First-principles data

Compound  Symmetry  Case  Theory  Remark  Result  experiment
MnP-type nickel monosilicide  Pnma  (100) surface, 7.6-Å-thick slab  AM05  -  electronic DOS in a window of about ±0.2 eV centered on the Fermi energy 0.560 states/eV per atom  -
D03 trimanganese silicide  -  neutral v_Mn defect (next to 4 Mn and 4 Si), supercell of 32 atoms  GGA-PBE  doubtful  average outward breathing displacement of the defect's nearest neighbours -0.119 Å; maximum host-atom displacement 0.190 Å  -
elemental tin  P6₃/mmc  P_Sn defect (site 1 of 2), dopant: P, 12.5%  r²SCAN  -  unit cell dimension a 4.621 Å; c-axis length 14.45 Å; average bond length at the dopant site (4 nearest neighbors) 2.673 Å; ΔV_atom/V_atom -5.613 %  -
AlAs₅Ga₂In₂  R3m  (11-20) surface, 6.2-Å-thick slab  PET-OMat-S (machine-learned potential)  -  E_surf 0.5 J/m2  -
As₃O₁₄SbSi₂  P3  -  r²SCAN  -  theoretical density 3.903 g/cm^3; mean nearest-neighbor separation 1.716 Å; unit cell dimension a 4.897 Å; c-axis length 12.84 Å; mean separation ⟨d⟩ between antimony and its 4 closest neighbors 1.864 Å; mean separation ⟨d⟩ between arsenic and its 4 closest neighbors 1.690 Å  -
thallium tetrafluoroaluminate  I4/mcm  S_F defect (1-fold site), 1/16 substitution  GGA-PBE  doubtful  net spin magnetic moment per cell 0.999 μB  -
CSi₆Sn  R3m  neutral v_Sn defect, supercell of 32 atoms  GFN1-xTB (tight binding)  -  electronic DOS in a window of about ±0.4 eV centered on the Fermi energy 0.331 states/eV per atom  -
GeN₂OTi  Cc  -  revPBE  -  hole effective mass mh* harmonically averaged over directions 1.973 m_0  -
iron trigallide  P4₂/mnm  (100) surface, 12.4-Å-thick slab  GGA-PBEsol  doubtful  work function 4.3 eV  -
S₃Sb₄Te₃  Cm  2D sheet, thickness of 2 layers  PBE+D3(BJ)  doubtful  conduction band minimum below the vacuum level 4.2 eV  -
gallium monotelluride  -  neutral v_Ga defect in a sheet, supercell of 36 atoms  PBE+D3  doubtful  work function 5.0 eV  -
Ga₃Pt₂  P-3m1  -  GGA-PBEsol  -  unit cell dimension a 4.243 Å; c-axis length 5.219 Å; theoretical density 12.23 g/cm^3; mean nearest-neighbor separation 2.524 Å; shortest interatomic distance 2.507 Å  a = 4.22, c = 5.17 Å (D5_13)